DFT results

When Nb2SnSSe5 (No. 156) is calculated with LDA (remark: doubtful: it includes the strain energy of another functional's geometry), the E_f is -0.7 eV/atom.
When TaO (No. 129) is calculated with r2SCAN, the E_f is -1.8 eV/atom.
When MgPtPd2 (No. 123) is calculated with MS-PBEl, the E_f is -0.5 eV/atom.
We ran SCAN+rVV10 on Ga2SnI6 (R3) and found that its E_f is -0.7 eV/atom.
We ran HSE06 on In6GaP2Sb5 (R3m) (remark: doubtful: it includes the strain energy of another functional's geometry) and found that its E_f is -0.2 eV/atom.
When Sr2Au2InGa5 (No. 5) is calculated with GAM, the E_f is -0.3 eV/atom.
We ran vdW-DF-cx on YTiNbIr2 (No. 119) (remark: doubtful: it includes the strain energy of another functional's geometry) and found that its E_f is -0.7 eV/atom.
We ran LDA on Cd2Zn4Se3Te3 (No. 156) (remark: doubtful: it includes the strain energy of another functional's geometry) and found that its E_f is -0.5 eV/atom.
We ran HSE06 on SrLi2Se2 (I41/amd) and found that its E_f is -1.6 eV/atom.
When Ca8Te3SeH8 (No. 12) is calculated with N12 (remark: doubtful: it includes the strain energy of another functional's geometry), the E_f is -0.8 eV/atom.
When Ca2AgSbS4 (Imma) (Imma order with 62% unlike pairs) is calculated with PBEsol, the E_f is -1.1 eV/atom.
When LiBeP (P63/mmc) is calculated with revTPSS, the E_f is -0.6 eV/atom.
When TiCo5 (F-43m) is calculated with SevenNet-l3i5 (machine-learned potential), the E_f is -0.1 eV/atom.
We ran PBEsol on HfZrIr2Co2Cd2 (No. 115) and found that its E_f is -0.3 eV/atom.
When PdPtCu2O4 (No. 10) is calculated with MACE-MPA-0 (machine-learned potential), the E_f is -0.5 eV/atom.
We ran PBEsol on PdIn5 (No. 123) and found that its E_f is -0.2 eV/atom.
We ran PET-MAD-S 1.6 (machine-learned potential) on InAl3P2As2 (Cmm2) and found that its E_f is -0.6 eV/atom.
We ran LDA on Ti2Pd4Ni2B (No. 139) (remark: doubtful: it includes the strain energy of another functional's geometry) and found that its E_f is -0.4 eV/atom.
We ran r2SCAN on Sr2OsBiO6 (No. 148) and found that its E_f is -2.0 eV/atom.
We ran AM05 on ZrMoSi2C4 (No. 156) (P3m1 order with 10% unlike pairs) (remark: doubtful: it includes the strain energy of another functional's geometry) and found that its E_f is 0.1 eV/atom.
When Ba2Mg4GaSn3 (No. 115) is calculated with PBEsol, the E_f is -0.5 eV/atom.
We ran MS1 on Co3Si (No. 221) (spins ferromagnetic) (remark: doubtful) and found that its E_f is -0.3 eV/atom.
When BaSr2CaSn2Ti2O12 (R3m) is calculated with r2SCAN+rVV10 (remark: doubtful: it includes the strain energy of another functional's geometry), the E_f is -3.0 eV/atom.
We ran PET-OMAD-S+D3(BJ) (machine-learned potential) on MgZn3S3Se (No. 8) and found that its E_f is -0.9 eV/atom.